HSE06 run on 2H-MoS2 (P63/mmc), P on S's site next to Re on Mo's site (remark: the donor level of Re_Mo is probably too deep) finished: complex binding energy for (P_S-Re_Mo)^0 formed from P_S^1- + Re_Mo^1+ (positive means attraction) = 0.71 eV
r²SCAN run on grossite CaAl4O7(110), terminated by a half layer of O over Al and CaO2 and, on the other side, terminated by O over Al, a half layer of O and Al finished: average surface energy = 1.37 J/m2, occupied surface-state energy referenced to the valence band top = 0.98 eV, energy of the lowest unoccupied surface state below the CBM = 0.14 eV, mean tensile surface stress averaged over in-plane directions = -1.1 N/m
r2SCAN with HSE06 band edges run on cubic Zn8TeSe7 (No. 216), F_Te finished: (1+/1-) defect level above the top of the valence band = 1.76 eV, (1+/1-) defect level below the bottom of the conduction band = 0.37 eV
r²SCAN run on BaV8O16 (P-1), (010) surface, ending in Ba over 2 O finished: vacuum work function = 2.47 eV
r2SCAN with HSE06 band edges run on Zn2SiO4-II, Si_Zn, in the growth that favours it most (remark: further charges may be stable) finished: defect formation enthalpy with the Fermi energy at midgap = 0.23 eV
r²SCAN run on TiSi2-type RuAl2(010), terminated by Al over Ru finished: displacement of surface aluminum atoms away from the middle of the slab = -0.08 angstrom
r2SCAN with HSE06 band edges run on orthorhombic Sc2Mo3O12, H_i, in the growth that favours it most finished: formation energy (charge +1, Fermi level at VBM) = -2.50 eV, formation energy (charge 0, Fermi level at VBM) = 1.66 eV, formation energy (charge -1, Fermi level at VBM) = 6.50 eV
r2SCAN with HSE06 band edges run on rhombohedral K2Sn(NH2)6 (No. 148), O_N (remark: further charges may be stable) finished: no. of unpaired e⁻ (charge +1) = 0.00, no. of unpaired e⁻ (charge 0) = 1
r2SCAN+rVV10 run on orthorhombic Sc3Sb2Te(001) (No. 71), terminated by a half layer of ScTe over Sb finished: displacement of surface scandium atoms away from the middle of the slab = -0.42 angstrom, displacement of surface tellurium atoms away from the middle of the slab = 0.10 angstrom
r2SCAN+rVV10 run on orthorhombic Sr5In2P6(010) (No. 55), terminated by P over Sr, In and P finished: occupied surface-state energy referenced to the valence band top = 0.28 eV, isotropic part of the surface stress tensor (positive for tension) = 0.2 N/m
r2SCAN with HSE06 band edges run on La4Bi2O9 (P1), Dy on La's site, site 1a at 0 0 0, in the growth that favours it most (remark: further charges may be stable) finished: defect formation enthalpy with the Fermi energy at midgap = 0.18 eV
r2SCAN with HSE06 band edges run on tetragonal MgBeSi2P4 (No. 82), V_Mg, in the growth that favours it most (remark: further charges may be stable) finished: defect formation enthalpy with the Fermi energy at midgap = 2.26 eV
r2SCAN with HSE06 band edges run on ZnO (F-43m), interstitial Li, in the growth that favours it most finished: defect formation enthalpy with the Fermi energy at midgap = -0.46 eV
r2SCAN+rVV10 with HSE06 band edges run on trigonal Se (P3121), Sb on Se's site, in the growth that favours it most (remark: further charges may be stable) finished: defect formation enthalpy with the Fermi energy at midgap = 0.85 eV
HSE06 run on monoclinic SrCa3IrO6(010) (No. 5), terminated by 2 Sr over 2 O, from the bulk band edges finished: ionization energy = 3.01 eV
r²SCAN run on neighborite (NaMgF3), (010) facet, terminated by F over Mg, from the bulk band edges finished: ionization energy = 8.61 eV
r²SCAN run on hexagonal Ba3Al5(0001) (No. 194), terminated by Al over Ba finished: vacuum work function = 2.42 eV
r2SCAN+rVV10 run on PdPt3Te8 (C2/m) finished: χ (monolayer) = 4.46 eV, single-layer thickness (outermost atoms, center to center) = 2.81 angstrom, basal spacing of the crystal = 5.24 angstrom, shortest interlayer contact = 3.30 angstrom
r2SCAN+rVV10 run on pilsenite (Bi4Te3) (No. 166), (10-14) facet, terminated by Te over Bi and, on the other side, terminated by Bi over Bi finished: average surface energy = 0.51 J/m2, mean tensile surface stress averaged over in-plane directions = 0.3 N/m
r2SCAN with HSE06 band edges run on orthorhombic Cu3P4S3Br3 (No. 62), V_Br, site 8d at 0.2 0.05 0.84, in equilibrium with the phases into which the crystal would decompose finished: defect formation enthalpy with the Fermi energy at midgap = 1.99 eV
HSE06 run on triclinic Ag2S2O7(001) (No. 2), terminated by O over Ag, from the bulk band edges finished: CBM depth below vacuum = 3.24 eV
r²SCAN run on triclinic WO3 finished: calculated electronic band gap = 2.11 eV; vs lab value: band gap = 2.6 eV (δ (triclinic), before transition to ε phase near -40 C)
r²SCAN run on Sr2Ru0.467Rh0.533O4 (No. 139), random substitutional alloy finished: heat of mixing = -27.8 meV/atom, regular-solution interaction parameter = -0.781 eV per shared site, total spin moment per atom = 0.21 Bohr magnetons per atom, calculated density = 5.88 g/cc, excess volume relative to Vegard's law = 0.6 %
HSE06 run on rhombohedral LaAlO3 (R-3c), F on O's site next to Hf on Al's site finished: complex binding energy for (F_O-Hf_Al)^2+ formed from F_O^1+ + Hf_Al^1+ (positive means attraction) = -0.57 eV
HSE06 run on tetragonal YZnAsO (No. 129), Y_Zn finished: (1+/1-) defect level above the top of the valence band = 1.23 eV, (1+/1-) defect level below the bottom of the conduction band = 0.57 eV, (1-/2-) defect level above the top of the valence band = 1.67 eV, (1-/2-) defect level below the bottom of the conduction band = 0.12 eV, (2-/3-) defect level above the top of the valence band = 1.72 eV, (2-/3-) defect level below the bottom of the conduction band = 0.08 eV
r2SCAN with HSE06 band edges run on beta-AgVO3 (No. 8), Vac_Ag, site 2a at 0.3 0 0.91 (remark: further charges may be stable) finished: (0/1-) defect level above the top of the valence band = 0.56 eV, (0/1-) defect level below the bottom of the conduction band = 2.30 eV
r²SCAN run on BaTiSeS2 (C2221), (130) surface, ending in Se (out of SeS) over S (out of SeS) and Ba2Ti2S2 finished: displacement of surface selenium atoms away from the middle of the slab = 0.02 angstrom
HSE06 run on diamond cubic Si, Zn_Si-Cu_i associate finished: complex binding energy for (Zn_Si-Cu_i)^1+ formed from Zn_Si^0 + Cu_i^1+ (positive means attraction) = 0.75 eV, complex binding energy for (Zn_Si-Cu_i)^0 formed from Zn_Si^1- + Cu_i^1+ (positive means attraction) = 1.01 eV, complex binding energy for (Zn_Si-Cu_i)^1- formed from Zn_Si^2- + Cu_i^1+ (positive means attraction) = 1.28 eV
r²SCAN run on cubic Sc3In, As at infinite dilution (remark: it replaces In; with a chemical potential of -1.46 eV for the replaced atom) finished: dissolution energy from the elemental solute = -2.14 eV
HSE06 run on monoclinic Li3NbO4 (No. 13), V_Nb finished: (2-/3-) defect level above the top of the valence band = 3.25 eV, (2-/3-) defect level below the bottom of the conduction band = 2.23 eV, (3-/5-) defect level above the top of the valence band = 3.41 eV, (3-/5-) defect level below the bottom of the conduction band = 2.07 eV
HSE06 run on triclinic Dy2Te5O13 (No. 2) (remark: 4f levels left out) finished: calculated band gap energy E_g of the free-standing monolayer = 4.33 eV
r2SCAN+rVV10 run on Zn4Te3Se (P-43m), (110) surface, ending in Zn2Te2 over Zn2TeSe, from the bulk band edges finished: ionization energy = 5.50 eV